| Formula | Symmetry | Functional | Remark | Result |
|---|---|---|---|---|
| ZnTe0.5Se0.5/Cd0.5Zn0.5Se, pseudomorphic on InP(001) | - | HSE06 + spin-orbit coupling | - | conduction band step from ZnTe0.5Se0.5 to Cd0.5Zn0.5Se -0.734 eV; valence band step from Cd0.5Zn0.5Se to ZnTe0.5Se0.5 0.547 eV; theoretical Eg(ZnSe0.5Te0.5) 1.94 eV; theoretical Eg(Zn0.5Cd0.5Se) 1.75 eV |
| orthorhombic PtSi (100) deposited on tetragonal Cu2ZnSnSe4 (100) | - | r2SCAN+rVV10 | this method failed a lab check: work of separation | work of separation 1.52 J/m^2 |
| tetragonal Th2N2Te (101)/cubic Ge (111) heterostructure | - | r2SCAN+rVV10 with HSE06 band edges | - | valence band step from Ge to Th2N2Te -0.301 eV; conduction band step from Ge to Th2N2Te 1.07 eV |
| Al-terminated Ti2AlC (0001)/Pb (001) interface | - | r2SCAN+rVV10 | - | work of separation 1.13 J/m^2; adhesion work (no more than twice the surface energy of the metal) 0.933 J/m^2; θc 0 °; interfacial distance 2.52 Å |
| monolayer α-In2Se3 (octahedral In down) on NbSe2 | - | r2SCAN+rVV10 | - | unrelaxed separation energy per unit area 0.257 J/m^2; interlayer distance 3.36 Å; work function Φ of the contact 5.79 eV; change in E_vac after adding the 2D layer -1.39 eV |
| orthorhombic MgZn2S3 | Cmc2_1, orthorhombic | r2SCAN+rVV10 | - | G 28 GPa; Young's modulus of elasticity 75 GPa |
| P-62m TaN(10-10) on P-3m1 La2O3(0001) | - | r2SCAN+rVV10 | this method failed a lab check: work of separation | work of separation 2.43 J/m^2 |
| interface between YSb and AlGaSb2 (001) | - | r2SCAN with HSE06 band edges | this method failed a lab check: a barrier's change between two contacts on one III–V crystal; this method failed a lab check: a barrier's change between two nitrides or other such compounds on Si or Ge | n-type Schottky barrier 0.853 eV; p-type Schottky barrier -0.00469 eV |
| tetragonal zinc cyanamide | I-42d, tetragonal | HSE06 with spin-orbit coupling where it matters, averaged at 300 K, over all directions | - | HSE06 mean hole effective mass mh* 2.13 m_e |
| cubic Nb (110) deposited on orthorhombic Sc2S3 (001) | - | r2SCAN+rVV10 | - | shortest distance across the interface 2.52 Å; interface dipole 0.377 eV |
| cubic InP (100)/tetragonal BaO2 (001) heterostructure | - | r2SCAN+rVV10 with HSE06 band edges | - | valence band step from BaO2 to InP 1.87 eV; conduction band step from BaO2 to InP -0.600 eV |
| orthorhombic TlF (201)/cubic Si (110) heterostructure, fit 2 | - | r2SCAN+rVV10 with HSE06 band edges | - | valence band step from Si to TlF -2.01 eV; conduction band step from Si to TlF 0.372 eV |
| hexagonal Pr (0001) deposited on orthorhombic Cr3C2 (001) | - | r2SCAN+rVV10 | - | work of separation 2.91 J/m^2; shortest distance across the interface 2.63 Å; ΔΦ (Pr relative to Cr3C2) -1.48 eV |
| monoclinic Sc2ZrTe4 | C2/m, monoclinic | r2SCAN+rVV10 | - | mass density 5.82 g/cm3; formation energy with respect to competing phases 30 meV/atom; cohesive energy Ec 4.80 eV/atom; DOS at the Fermi level 0.23 per eV per atom |
| ZnTe/Mg0.25Cd0.75Se, pseudomorphic on ZnTe(001) | - | HSE06 + spin-orbit coupling | - | conduction band step from ZnTe to Mg0.25Cd0.75Se -1.13 eV; valence band step from Mg0.25Cd0.75Se to ZnTe 0.983 eV; theoretical Eg(ZnTe) 1.99 eV; theoretical Eg(Cd0.75Mg0.25Se) 1.84 eV |
| tetragonal Ca2ZnN2 (001) deposited on cubic GaSb (110) | - | r2SCAN+rVV10 | - | work of separation 0.664 J/m^2; shortest distance across the interface 1.93 Å; interface dipole -2.12 eV |
| TaN (10-10) (P-62m) deposited on orthorhombic IrGe (001) | - | r2SCAN+rVV10 | - | work of separation 3.29 J/m^2; shortest distance across the interface 1.95 Å |
| SnO on MoTe2 | - | r2SCAN+rVV10 | - | binding energy Eb 13.1 meV Å⁻²; interlayer distance 3.94 Å; interface dipole -0.0430 eV |
| hexagonal Mg (0001) deposited on cubic ScPtSb (110) | - | r2SCAN+rVV10 with HSE06 band edges | this method failed a lab check: a barrier's change between two metals on one substrate | n-type Schottky barrier 0.636 eV; p-type Schottky barrier 0.141 eV |
| P-4m2 Si3Ge(110) [diamond structure (100)] on I41/amd In2S3(001) | - | r2SCAN+rVV10 with HSE06 band edges | - | valence band step from In2S3 to Si3Ge 1.50 eV; conduction band step from In2S3 to Si3Ge 0.394 eV |
| P63/mmc Tc(10-11) on F-43m LiZnN(110) | - | r2SCAN+rVV10 | - | shortest distance across the interface 1.96 Å; interface dipole 1.99 eV |
| orthorhombic YAlO3 (001) deposited on rhombohedral RbSmO2 (10-14) | - | r2SCAN+rVV10 | - | work of separation 1.02 J/m^2; shortest distance across the interface 2.18 Å; interface dipole 2.24 eV |
| orthorhombic FeAs2 (010) deposited on orthorhombic ScAlO3 (001) | - | r2SCAN+rVV10 | - | work of separation 1.22 J/m^2; shortest distance across the interface 1.92 Å; interface dipole 0.603 eV |
| Fm-3m Cu(111) on P21/m HfSe3(001) | - | r2SCAN+rVV10 | this method failed a lab check: work of separation | work of separation 1.15 J/m^2 |